[r2SCAN shifted to the HSE06 gap] PuPdHg2O6 (C2/m): calculated optical absorption onset relative to Eg = 0.01 eV, lowest photon energy with direct absorption coefficient α_dir ≥ 10 μm⁻¹ = 2.18 eV, α_direct at λ = 589 nm = 5.7 per μm, photovoltaic efficiency limit of a 0.5 μm film from direct optical transitions = 22.3 %
[r2SCAN+rVV10] C2H5IN6PbS (P21/c): C46 = -1.0 GPa
[r2SCAN] Ba3Sb2O6 (P-1): average Ba Bader charge = 1.59 e, average Sb Bader charge = 1.72 e, average O Bader charge = -1.37 e
[r2SCAN] IrAsSe (Pca21): bulk-to-shear modulus ratio = 1.51, longitudinal wave velocity = 5.39 km/s, transverse sound velocity = 3.19 km/s, Debye-averaged speed of sound = 3.53 km/s, Debye temperature = 403 K, minimum lattice thermal conductivity κ_min = 0.96 W/m-K